Computed values

We ran r2SCAN on NbZn2Al (space group P42/mmc) and found that its total magnetic moment per atom is 0.00 μ_B/atom.
When TaIrPd2 (space group I4/mmm) is calculated with r2SCAN, the total magnetic moment per atom is 0.00 μ_B/atom.
When BiLuO₄ (space group Pbcm) is calculated with HSE06+D3, the total magnetic moment per atom is 0.00 μ_B/atom.
When Sr₅Ge₃H (space group I4/mcm) is calculated with r2SCAN, the total magnetic moment per atom is 0.11 μ_B/atom.
When Sn₃ZnO₇ (space group P1̄) is calculated with HSEsol, the total magnetic moment per atom is 0.00 μ_B/atom.
When wolframite-type magnesium tungstate is calculated with r2SCAN+U, the total magnetic moment per atom is 0.00 μ_B/atom.
We ran r2SCAN on Ba₄CsO₄ (space group I4/m) and found that its total magnetic moment per atom is 0.00 μ_B/atom.
We ran HSE06 on h-magnesium oxide (space group P6₃/mmc) and found that its total magnetic moment per atom is 0.00 μ_B/atom.
When Au₆Ta₁₂N₅ (space group C2/m) is calculated with r2SCAN, the total magnetic moment per atom is 0.00 μ_B/atom.
When Hf₇Ge₁₆OsO₄₈ (space group P2) is calculated with r2SCAN (remark: the magnetic order is undecided), the total magnetic moment per atom is 0.03 μ_B/atom.
We ran r2SCAN on AuPdHf₆ (space group Pm3̄) and found that its total magnetic moment per atom is 0.00 μ_B/atom.
We ran r2SCAN on Pd₅Sb (space group Cmmm) and found that its total magnetic moment per atom is 0.00 μ_B/atom.
When IrSrO₃ (space group Pnma) is calculated with r2SCAN (remark: the magnetic order is undecided), the total magnetic moment per atom is 0.00 μ_B/atom.
When TiTh₂N₃ (space group Immm) is calculated with r2SCAN, the total magnetic moment per atom is 0.00 μ_B/atom.
We ran r2SCANh on BaLaCuTiO6 (space group P4/mmm) and found that its total magnetic moment per atom is 0.00 μ_B/atom.
We ran r2SCAN on Ba20Bi3Sc8O28 (space group Pmmm) and found that its total magnetic moment per atom is 0.00 μ_B/atom.
We ran r2SCAN+rVV10 on CsSiF₅ (space group R3m) and found that its total magnetic moment per atom is 0.00 μ_B/atom.
When Mo₇WEr₈O₂₄ (space group P1̄) is calculated with r2SCAN+U (remark: 4f moments left out), the total magnetic moment per atom is 0.00 μ_B/atom.
When BiIr₄W (space group I4/mmm) is calculated with r2SCAN, the total magnetic moment per atom is 0.00 μ_B/atom.
When Bi₄Sn₃Th₈Sr₄Sb₅ (space group P6₃mc) is calculated with r2SCAN+rVV10, the total magnetic moment per atom is 0.00 μ_B/atom.
We ran r2SCAN+rVV10 on Sc₅SiSe₄ (space group I4/m) and found that its total magnetic moment per atom is 0.00 μ_B/atom.
We ran PBE0 on Ga₆Y₁₇GdO₃₆ (space group Cm) (remark: the magnetic order is undecided) and found that its total magnetic moment per atom is 0.12 μ_B/atom.
We ran r2SCAN on W₈VO₂₅ (space group P1̄) (remark: the magnetic order is undecided) and found that its total magnetic moment per atom is 0.02 μ_B/atom.
When Y2Th4SnSe12 (space group P-1) is calculated with r2SCAN+rVV10, the total magnetic moment per atom is 0.00 μ_B/atom.
When cesium tetrafluoroargentate(III) (space group Cmc2₁) is calculated with r2SCAN+rVV10, the total magnetic moment per atom is 0.00 μ_B/atom.
When LaMgBePN4 (space group P31) is calculated with r2SCAN, the total magnetic moment per atom is 0.00 μ_B/atom.
When Ga₃CuIr (space group P3m1) is calculated with r2SCAN, the total magnetic moment per atom is 0.00 μ_B/atom.
We ran r2SCAN+rVV10 on CdCa₂O₃ (space group Fddd) and found that its total magnetic moment per atom is 0.00 μ_B/atom.
We ran r2SCAN on Pt₃Pd₁₂Fe (space group Im3̄m) and found that its total magnetic moment per atom is 0.56 μ_B/atom.
When YMo4Ge2 (space group Pnnm) is calculated with PBEsol, the total magnetic moment per atom is 0.00 μ_B/atom.
When CuY₈Sr₃F₃₂ (space group Pm) is calculated with r2SCAN0 (remark: the magnetic order is undecided), the total magnetic moment per atom is 0.02 μ_B/atom.
We ran r2SCAN on OsNi₃₀Si₉ (space group Cm) and found that its total magnetic moment per atom is 0.17 μ_B/atom.